Task: estimate the vdW-DF-C09 result for tetragonal Mn-Fe-Pd compound MnFe3Pd (space group No. 107) (remark: doubtful: it includes the strain energy of another functional's geometry).
Answer: heat of formation 0.10 eV atom⁻¹

Task: estimate the LDA result for monoclinic Ir-Co compound IrCo5 (space group No. 12) (remark: doubtful: it includes the strain energy of another functional's geometry).
Answer: heat of formation 0.06 eV atom⁻¹

Task: estimate the vdW-DF-cx result for rhombohedral ScGe3O6H3 (space group No. 160) (remark: doubtful: it includes the strain energy of another functional's geometry).
Answer: heat of formation -1.43 eV atom⁻¹

Q: What does HSE06+D3(BJ) give for WMo3Se8 (space group P-6m2) (remark: doubtful: it includes the strain energy of another functional's geometry)?
A: The heat of formation is -0.71 eV atom⁻¹.

Task: estimate the PBEsol result for Hg5SnSTeSe4 (space group Cm).
Answer: heat of formation -0.19 eV atom⁻¹

Task: estimate the PBEsol result for hexagonal hafnium germanide (HfGe) (space group No. 194).
Answer: heat of formation -0.52 eV atom⁻¹

Q: What does PBEsol give for orthorhombic magnesium zinc mercury selenide (MgZn2HgSe4) (space group No. 40)?
A: The heat of formation is -0.67 eV atom⁻¹.

Task: estimate the HSE06+D3(BJ) result for monoclinic C10H8BrAs3O2 (space group No. 11) (remark: doubtful: it includes the strain energy of another functional's geometry).
Answer: heat of formation 0.11 eV atom⁻¹

Task: estimate the revTPSS result for Ni2CuSn (space group Fm-3m) (remark: doubtful: it includes the strain energy of another functional's geometry).
Answer: heat of formation -0.20 eV atom⁻¹

Task: estimate the PBEsol result for YSc2InN4 (space group P2/m).
Answer: heat of formation -1.43 eV atom⁻¹

Q: What does r2SCAN give for MgTcF6 (space group R-3)?
A: The heat of formation is -2.76 eV atom⁻¹.

Q: What does N12 give for Hf2Ti2BiSb (space group I4mm)?
A: The heat of formation is -0.44 eV atom⁻¹.

Task: estimate the vdW-DF-cx result for YScTl2Te4 (space group P2/m).
Answer: heat of formation -1.03 eV atom⁻¹

Q: What does optB88-vdW give for hexagonal titanium zinc nitride (Ti2ZnN) (space group No. 194)?
A: The heat of formation is -1.26 eV atom⁻¹.

Task: estimate the r2SCAN+D3(BJ)-ATM result for trigonal titanium vanadium sulfide (TiVS4) (space group No. 164).
Answer: heat of formation -1.33 eV atom⁻¹

Task: estimate the r2SCAN+D3(BJ) result for orthorhombic indium gallium aluminum phosphide (InGa4AlP6) (space group No. 25) (remark: doubtful: it includes the strain energy of another functional's geometry).
Answer: heat of formation -0.51 eV atom⁻¹

Task: estimate the HSE06 result for monoclinic potassium lead hafnium selenide (K2PbHfSe4) (space group No. 10).
Answer: heat of formation -1.27 eV atom⁻¹

Q: What does r2SCAN give for monoclinic potassium telluride (KTe3) (space group No. 12) (remark: doubtful: it includes the strain energy of another functional's geometry)?
A: The heat of formation is -0.47 eV atom⁻¹.

Q: What does PBEsol give for monoclinic Co-Pd-Ni compound Co4PdNi (space group No. 8)?
A: The heat of formation is 0.06 eV atom⁻¹.

Q: What does SevenNet-l3i5 (machine-learned potential) give for orthorhombic Sb2SO6 (space group No. 68)?
A: The heat of formation is -1.21 eV atom⁻¹.

Task: estimate the rVV10 result for orthorhombic tantalum molybdenum tungsten telluride (TaMo2WTe8) (space group No. 44).
Answer: heat of formation -0.13 eV atom⁻¹

Q: What does r2SCAN give for triclinic AgHg2InSe2S2 (space group No. 1)?
A: The heat of formation is -0.38 eV atom⁻¹.

Q: What does HSE06 give for MgLuCu2 (space group P4/mmm)?
A: The heat of formation is -0.16 eV atom⁻¹.

Task: estimate the r2SCAN result for monoclinic Ga5N2As2Sb (space group No. 8).
Answer: heat of formation -0.18 eV atom⁻¹